Simulation summary

[r2SCAN] Nb→Rh substitution (Nb in place of Rh) at the Σ3 (111)[1-10] symmetric tilt GB in CsCl-structure RhAl, segregation site: most open Rh, boundary area per solute atom = 0.61 nm² (remark: not checked against measurements): energy of the segregated solute minus that of the solute on a substitutional site in bulk RhAl = -1.62 eV